Formula  Space group  Case  Theory  Remark  Result
In-Ga-Zn oxide (amorphous, 1:1:2 metal atomic ratio)  -  O atom (bonded to 2 In and 2 Zn; to 2 In and 1 Zn without the defect; 3.69 Å from the defect) at an O vacancy holding two H (charge +2; as one H on metal and a hydroxyl; the missing O was bonded to 2 In and 2 Zn; nearest metals In at 2.0 Å, Zn at 2.5 Å, In at 2.8 Å, Zn at 3.1 Å and Zn at 3.5 Å)  HSE06 on r2SCAN geometries  such values missed their lab check; a learned potential made the glass  C_Q (e²qQ/h) of ¹⁷O 2.48 MHz
substitutional tin (Sn_Ga) with additional hydrogen near the a-HfO₂/a-InGa₃Zn₂O₈ heterointerface  -  1.4 Å into the amorphous InGa3Zn2O8 from interface 1  TASK  one site in one model; one charge is only metastable; the glass itself may hold the carrier; the passivant doesn't stay bonded at the defect; includes a wider rearrangement of the stack; the same calculation in HSE06 missed its lab check  (+2/0) charge transition level above the VBM of amorphous InGa₃Zn₂O₈ 3.35 eV
W  Im-3m  under a constant hydrostatic pressure of 4 GPa, in shear on (112) along [-1-11], other stresses relaxed, stress and strain counted from the hydrostatic state  r2SCAN  -  ΔH_strain at 1.4% shear strain 1.7 meV/atom; ΔH_strain at 3.5% shear strain 10.5 meV/atom; ΔH_strain at 7% shear strain 40.6 meV/atom; ΔH_strain at 10.5% shear strain 87.4 meV/atom; ΔH_strain at 14% shear strain 147.3 meV/atom; ΔH_strain at 17.5% shear strain 214.4 meV/atom
α-cristobalite SiO₂(101) surface with 4.9 single silanol groups per nm²  -  band of the Hf-O stretch of OH bonded to Hf (one mode per cell) at the reacting site after the step O-HfCl3* + H2O → O-HfCl2(OH)* + HCl (earlier: HfCl4 binds at O-H and loses Cl as HCl), 1.6 nm² cell  rev-vdW-DF2  not checked against measurements; the product may have lower forms; less sure, as it couples to atoms that were held  surface-normal component of the infrared intensity per cell 0.3 km/mol
gas-phase dissociative ionization e⁻ + Nb(NtBu)Cl2 → NbCl2⁺ + NtBu + 2 e⁻  -  -  r2SCAN-D4//ωB97X-D3(BJ)  not checked against measurements  thermochemical onset at 0 K 13.29 eV
amorphous InGaZnO4 (cooled at 270 K/ps)  -  O atom (bonded to 2 In, 1 Ga and 1 Zn; 2.87 Å from the defect) at an O vacancy holding one H (charge +1; as H on metal; the missing O was bonded to 2 In and 2 Zn; nearest metals In at 1.9 Å, In at 2.4 Å, Zn at 2.8 Å, Zn at 2.8 Å and Zn at 3.0 Å)  HSE06 on r2SCAN geometries  such values missed their lab check; a learned potential made the glass  C_Q (e²qQ/h) of ¹⁷O -3.49 MHz
Mg segregant at the coincidence interface between Mo(110) and β-Si₃N₄(0001)  -  substituting for Mo 0.8 Å from the interface plane, one solute atom per 1.05 nm², matched at 15:2 surface cells, rotated by 19.5°, Si3N4 strained by 3.6% and 1.5%  r2SCAN  not checked against measurements; an idealized interface, with no sites tried inside the Si3N4  segregation energy relative to a substitutional site in bulk Mo (negative = favorable segregation) -0.95 eV
rock salt AlN with Mg on 12.5% of the cation sites and Mo on 4.17% of the cation sites  -  stress-free, one quasi-random Al40Mg6Mo2N48 cell  LDA  not checked against measurements  unit-cell edge length a 4.061 Å